Calculated properties

formula; space group; theory; result
Ti2Co3In; P4/mmm, tetragonal; r2SCAN + SOC; "anisotropy constant K -0.45 MJ/m³; magnetocrystalline energy -0.078 meV per magnetic atom"
molybdenum mononitride/cadmium telluride (001) stack; -; DFT (r2SCAN); interface energy per unit area 0.79 J/m2